{"compound": "Cl8 F4 K3 Rb1", "space_group": "I4/mmm", "method": "GGA-PBEsol", "mixing energy relative to RbCl2F and KCl2F in the P4/mmm structure [meV/atom]": 1.194}